DFT results

DFT (r2SCAN) run on Cd2SSe3Zn2 (P3m1), Br substituting for Se (next to 4 Zn), on 1 of 12 sublattice sites finished: cell parameter a = 4.148 Å, c = 13.66 Å, ⟨d⟩ from the doped site to its 4 NNs = 2.740 Å, change in cell volume per atom = 2.304 %
hybrid DFT (HSE06) run on K3NiO2 (P4_12_12), neutral K vacancy (4-fold site), vs. pure elements, 24 atoms/cell (remark: doubtful: it includes the strain energy of another functional's geometry) finished: formation enthalpy = 1.37 eV
BEEF-vdW run on MgAu2Bi (P4/mmm), (110) surface, 9.7 Å film finished: work function φ = 4.28 eV
DFT (r2SCAN) run on VAu8 (I4/mmm), (001) surface, 8.0 Å film (remark: not the ground state) finished: net magnetic moment μ = 0.37 μB/atom
WC run on AgAsGa2Se2 (F222) finished: cell volume per atom = 24.4 Å^3/atom
DFT (PBEsol) run on O8P2SrTi (C2/c), As substituting for P, on 1 of 8 sublattice sites (remark: doubtful: two programs disagree under PBEsol) finished: ΔE_sub = 4.08 eV
DFT (r2SCAN) run on Sc3Ru2Ir (P4/mmm), (110) surface, 9.0 Å film finished: D(E) averaged from about 0.2 eV below to about 0.2 eV above EF = 0.726 states/eV per atom
DFT (r2SCAN) run on Ac2At2Sn, Ge substituting for Sn in a sheet, on 1 of 7 sublattice sites finished: electron affinity = 3.89 eV
DFT (r2SCAN) run on Nb2Fe3Co (P63/mmc), Zn substituting for Fe, 1 in 18 finished: ΔE_sub = 0.04 eV
MS-PBEl run on gamma-CMo (P-6m2), Ge substituting for Mo, on 1 of 18 sublattice sites finished: D(E) averaged from about 0.4 eV below to about 0.4 eV above EF = 0.286 states/eV per atom
hybrid DFT (HSE06) run on Ag4Au5Zn4 (I4/m) finished: calculated bandgap = 0.00 eV
PET-MAD-S 1.6 (machine-learned potential) run on CaLi4Sb2(11-20) (R-3m), t_film = 9.3 Å finished: surface formation energy = 0.63 J m-2
MS0 run on Al3La2MgPt2 (Cm) (remark: doubtful: it includes the strain energy of another functional's geometry) finished: formation energy per atom = -0.93 eV/atom
DFT (PBEsol) run on AsNb4Ni (P4/mcc), Ta substituting for Nb, on 1 of 16 sublattice sites finished: D(E) averaged from about 0.4 eV below to about 0.4 eV above EF = 0.868 states/eV per atom
hybrid DFT (HSE06) run on Ca2O5W (C2), Cd substituting for Ca, on 1 of 8 sublattice sites finished: ΔE_sub = 4.46 eV
SCAN run on As2LaO8Sr (I-4) finished: D(E) averaged from about 0.4 eV below to about 0.4 eV above EF = 0.758 states/eV per atom
DFT (r2SCAN) run on PtSbSr (P-6m2), neutral Sb vacancy, supercell of 24 atoms finished: D(E) averaged from about 0.4 eV below to about 0.4 eV above EF = 0.481 states/eV per atom
r2SCANh run on CaPb2SrTe4 (P2/m) finished: cell volume per atom = 35.1 Å^3/atom
PET-OMat-S (machine-learned potential) run on N3Nb2Ta (P2_1/m), C substituting for N (next to 2 Nb and 4 Ta), on 1 of 12 sublattice sites finished: ΔE_sub = 0.96 eV
DFT (PBEsol) run on O6PdPtSr (P312) finished: D(E) averaged from about 0.2 eV below to about 0.2 eV above EF = 1.098 states/eV per atom, Hill-averaged shear modulus GH = 35.30 GPa, E_VRH = 94.40 GPa, elastic modulus C11 = 188.4 GPa, elastic modulus C12 = 110.7 GPa, elastic modulus C13 = 65.15 GPa
PET-OMAD-S (machine-learned potential) run on O2Sn(001) (Fd-3m), t_film = 4.5 Å finished: surface formation energy = 0.91 J m-2
hybrid DFT (HSE06) run on Ru3Sc2Si3Ti(010) (Amm2), t_film = 11.6 Å finished: D(E) averaged from about 0.2 eV below to about 0.2 eV above EF = 0.391 states/eV per atom
hybrid DFT (HSE06) run on MgCdZn6O8 (P3m1), neutral O vacancy (site 3 of 4), 32-atom cell finished: calculated maximum gap around the Fermi energy = 1.766 eV, calculated E_LUMO − E_HOMO = 1.766 eV
AM05 run on Cu3BiS4 (I-42m), neutral H interstitial, 32-atom cell, from the pure elements (remark: doubtful: it includes the strain energy of another functional's geometry) finished: formation enthalpy = 0.10 eV
hybrid DFT (HSE06) run on In2NSr4 (I4_1/amd), P substituting for N, on 1 of 4 sublattice sites finished: D(E) averaged from about 0.4 eV below to about 0.4 eV above EF = 0.383 states/eV per atom
mBJ run on Ag2MgS4Si (Fmm2) finished: optical transition energy (median) = 7.598 eV
hybrid DFT (HSE06) run on AlCo6Ta (P-6m2), neutral Al-on-Co antisite defect (site 2 of 2), supercell of 24 atoms finished: D(E) averaged from about 0.4 eV below to about 0.4 eV above EF = 0.264 states/eV per atom, DOS spin polarization near EF = -8.08 %, total magnetization of the cell = 23.05 Bohr magnetons, maximum local spin moment = 1.737 Bohr magnetons
DFT (PBEsol) run on Co2Si (Pnma), Ru substituting for Co (site 2 of 2), 1 in 16 finished: D(E) averaged from about 0.4 eV below to about 0.4 eV above EF = 0.996 states/eV per atom, DOS spin polarization near EF = -3.05 %, total magnetization of the cell = 2.362 Bohr magnetons, maximum local spin moment = 0.259 Bohr magnetons
DFT (r2SCAN) run on AlIn2P2Sb (Cm) (remark: doubtful: a label or description may not fit the structure that was computed) finished: cell parameter a = 7.349 Å, c = 4.244 Å
PET-OMat-S (machine-learned potential) run on Al(10-11) (R-3m), t_film = 12.2 Å finished: surface formation energy = 0.74 J m-2 [experiment: Al (Fm-3m): mean surface energy = 1.08 J/m² (solid at melting point)]
DFT (LDA) run on Ag16Ca6N (Im-3m) finished: D(E) averaged from about 0.4 eV below to about 0.4 eV above EF = 0.369 states/eV per atom
PBEsol+DMFT run on Cu5Mo (R32) finished: largest paramagnetic-state d-shell local moment at long times = 1.052 Bohr magnetons, maximum equal-time d-shell moment = 2.088 Bohr magnetons, quasiparticle mass enhancement = 1.631